Simulation summary

* adsorbate-free monoclinic HfO2(-111), band of the C-H stretch of CH3 bonded to N (mixed with the symmetric C-H stretch of CH3 bonded to Si; the 2nd highest in wavenumber of 3 such; one mode per cell) at the reacting site after the step SiMe3(NMe2) → SiMe3* + NMe2*, computational cell 1.3 nm² in area: r2SCAN+rVV10 (remark: the product may have lower forms) mean length of the bonds involved in the stretch 1.095 Å, Cartesian force constant of the bonded pair projected onto the bond axis 28.8 eV/Å²
* amorphous In-Ga-Zn oxide (In:Ga:Zn = 2:1:1), O atom (bonded to 3 In and 1 Zn; to 2 In and 1 Zn without the defect; 2.52 Å from the defect) at an O vacancy holding one H (charge -1; as H on metal; the missing O was bonded to 3 In and 1 Zn; nearest metals In at 2.0 Å, In at 2.1 Å, Zn at 2.3 Å, In at 2.5 Å and Zn at 3.3 Å): HSE06 on r2SCAN geometries (remark: such values missed their lab check; a learned potential made the glass; it may ionize in a larger cell; metals trap two of the electrons, and in HSE06 such forms are almost never as stable as charge +1; includes a lasting rearrangement of the glass) ¹⁷O quadrupole coupling constant (C_Q) -2.26 MHz
* 3C-SiC:Ga (F-43m, [Ga] = 1.5×10²¹ cm⁻³, 3.12% of Si sites), neutral dopants in a periodic supercell, undoped r2SCAN lattice parameters, without SOC: TASK on r2SCAN geometries (remark: not checked against measurements) dopant-induced energy shift of the lowest-lying state split from the valence-band edge -0.632 eV, weight of the lowest split VBM level in the spectral function 9 %, doping-induced shift of the second-lowest VBM-derived level 0.139 eV, SW of the 2nd-lowest VBM sublevel 89 %
* clean Mo(110), Br atom (bonded to H, and to 2 Mo of the surface) of intact adsorbed HBr, areal coverage of 0.89 per square nanometer: RPBE ΔSCF on r2SCAN+rVV10 geometries (remark: not checked against measurements; at best metastable, as a reacted form is lower) Br 3d5/2 BE shift (after adding the work function of the surface without adsorbates, reference: Br attached to H in HBr vapor) -1.94 eV
* amorphous multicomponent oxide with In, Ga and Zn cations in a mole ratio of 5:1:6, O atom (bonded to 2 In and 2 Zn; 2.78 Å from the defect) at an O vacancy (charge 0; the missing O was bonded to 4 In; nearest metals In at 1.5 Å, In at 2.1 Å, In at 2.2 Å, In at 2.6 Å and Zn at 3.7 Å): r²SCAN (remark: such values missed their lab check; a learned potential made the glass) ¹⁷O quadrupole coupling constant (C_Q) 2.12 MHz, ηQ 0.56
* wurtzite GaN (space group P63mc), Cd on Ga's site: DD-RSH-CAM (remark: this method missed its lab check on levels) emission FWHM at room temperature for electron capture in charge state 0 0.44 eV
* the transition state of the gas-phase ligand exchange WF6 + AlH(CH3)2 → WHF5 + Al(CH3)2F, singlet path, step 1 of 2: ωB97X-D3(BJ) magnitude of ν_imag 196 cm^-1, overall charge on the first reactant's atoms by Hirshfeld (stockholder) partitioning 0.16 e
* β-Si3N4(10-10) with 4.5 NH2 and 4.5 NH per nm², surface N atom (bonded to 3 H and Si; donating an H bond to Cl, donating 2 H bonds to N; level with the adsorbate-free surface's top heavy atom) beside reacted HCl (split into Cl (with no bond to the surface) and H (on N)), coverage 0.76 per nm²: PBEsol ΔSCF on r2SCAN+rVV10 geometries (remark: its lab check passed, but had no case like this; other products may be lower) EB(N 1s) (adsorbate-free surface E_vac = 0, calibrated to one experimental line) 404.09 eV, N 1s binding energy shift relative to the substrate peak 2.62 eV
* monolayer MoS2, with one top S in 16 missing, etch step HCl(g) → Cl (on 1 Mo) + H (on 2 Mo) (HCl splitting its H-Cl bond, starting over Mo and S), 1.40 nm² cell: transition-state theory on RPBE//r2SCAN+rVV10 (remark: not checked against measurements) lg(r/s⁻¹) per free surface site at 25 °C, starting from the gas at a pressure of 1 Torr -14.9, lg(r/s⁻¹) per free surface site at 250 °C, starting from the gas at a pressure of 1 Torr -7.2, lg(r/s⁻¹) per free surface site at 600 °C, starting from the gas at a pressure of 1 Torr -3.0
* interstitial O at the asymmetric 61.9° grain boundary (1 -5 5)/(-7 -1 1) (Σ17) in fluorite CoSi2, site ranked 55 of 77 from the most stable by a learned potential, 0.99 solute atoms per nm²: r²SCAN (remark: may depend on the cell's size; without spin, though a magnetic state lies lower) closest O-Si approach 1.71 Å, Bader-analysis charge state of the oxygen solute (negative = electrons gained) -1.61 e, O solute Voronoi volume 9.6 Å^3
* gas-phase dissociation PH2(vinyl) → PH(vinyl) + H: ωB97M-V//ωB97X-D3(BJ) (remark: not checked against measurements) bond dissociation energy at 0 K 3.24 eV
* the gas-phase dissociation HfCl3(NH3)⁻ → HfCl3⁻ + NH3: ωB97M-V//ωB97X-D3(BJ) (remark: not checked against measurements) energy change on dissociation at 0 K 0.63 eV
* dissociation of gaseous Mo(CO)(PH3) into Mo(CO) and PH3: PBE0-D3(BJ)//ωB97X-D3(BJ) (remark: not checked against measurements; a ground state's spin is unsure; the neutral has a lower form) bond dissociation energy at 0 K 1.15 eV
* Ti(C6H6) adsorbed on Si-terminated C49-TiSi2(021) (axes a < c < b): r2SCAN+rVV10//rev-vdW-DF2 (remark: the same calculation in rev-vdW-DF2 missed its lab check) energy of formation from Ti(s), CH4(g) and H2(g) 4.34 eV
* an O vacancy in a stack of amorphous Al2O3 between TaN(001) electrodes with 4.8 more O per nm², 9.5 Å from the electrode's outer plane at interface 1, in the amorphous Al2O3, at a site bonded to 2 Al, 8.0×10¹³ per cm²: HSE (remark: one site in one model; unstable Bader basins) number of electrons transferred from the defect to the electrode (Bader) 0.01
* amorphous In-Ga-Zn oxide (In:Ga:Zn = 1:3:2), O atom (bonded to 1 Ga and 2 Zn at 1.85 to 1.93 Å), defect-free, quenched sample 2: r2SCAN with semicore states (remark: such values missed their lab check; a learned potential made the glass) ¹⁷O quadrupole coupling constant (C_Q) 4.13 MHz
* removal of one fluorine atom from an isolated TiF(NH2) molecule to leave Ti(NH2): ωB97M-V//ωB97X-D3(BJ) (remark: not checked against measurements) bond dissociation energy at 0 K 6.47 eV
* a shorted capacitor of polar (Pca21) HfO2 (001) between N-ended VN(111) electrodes, 8 cation planes thick, rock-salt VN strained to fit the film, abrupt single-domain model, polarization counted from cubic fluorite, at the interface that the polarization points away from: r2SCAN+rVV10 (remark: not checked against measurements; an electrode reconstructed; the film reconstructed here) interlayer spacing between the last cation layer of the film and the first electrode layer 3.47 Å, Δz_buckling (first electrode layer) 1.70 Å, net Bader charge on the half of the electrode adjacent to the interface 2.01 e/nm², average Bader charge of the film's outermost O atoms -1.18 e, furthest extent of the film's oxygen beyond its last cation layer towards the electrode 1.53 Å
* gaseous Sb(NH2)3, name: triamidoantimony: ωB97X-D3(BJ) antimony–nitrogen distance (centre to ligand) 2.015 Å, smallest N–Sb–N bond angle 89 °, largest angle subtended at Sb by two N atoms 107 °
* gas-phase reaction WCl3(NH2)3 → WCl3(NH2)2 + NH2: a collision-limit estimate on r2SCAN-D4//PBE0-D3(BJ) (remark: not checked against measurements) log10 of an upper bound on the high-pressure rate constant in s⁻¹ at 200 °C -4.9, log10 of an upper bound on the high-pressure rate constant in s⁻¹ at 300 °C -0.8, log10 of an upper bound on the high-pressure rate constant in s⁻¹ at 400 °C 2.1
* Ge (Fd-3m) with Al on 3.12% of the Ge sites (1.4×10²¹ cm⁻³), periodic array of neutral dopants, at the undoped r2SCAN lattice, no spin-orbit coupling, conduction band edge taken at L: TASK on r2SCAN geometries (remark: not checked against measurements) host-core-aligned shift of the valence band maximum (VBM) with doping 0.139 eV, Bloch character retained by the valence band edge 97 %, Al character of the VBM 2.2 %, EC(doped) − EC(undoped) with the host cores aligned 0.142 eV, conduction-band-edge spectral weight after doping 93 %, Al character at the bottom of the conduction band 1.0 %
* a shorted capacitor of polar (Pca21) Hf0.5Zr0.5O2 (001) between Ti-ended TiN(111) electrodes, 8 cation planes thick, ordered alloy, rock-salt TiN strained to fit the film, abrupt single-domain model, polarization counted from cubic fluorite, with 1/2 O added for each outermost cation at its top interface, at the bottom electrode: r2SCAN+rVV10 (remark: this method missed its lab check; includes any change in the interface's bonding) change in electron barrier height on polarisation reversal (pointing away from the electrode minus towards it) 0.37 eV, change in electron Schottky barrier height on polarization reversal, scaled to a thick film (P away from minus toward the electrode) 0.40 eV, λ_eff 0.033 Å
* diamond cubic elemental silicon, nearest-neighbor B_Si–Vac_Si pair, charge +1, C3v symmetry, local vibrational mode: the only one, 2-fold degenerate: PBEsol at r2SCAN's lattice harmonic mode frequency ω (64-site supercell, Brillouin zone sampled at one point) 691 cm^-1
* Rh(MeCp) adsorbed on Rh(211): RPBE//rev-vdW-DF2 (remark: the same calculation in rev-vdW-DF2 missed its lab check) energy of formation from Rh(s), CH4(g) and H2(g) 6.19 eV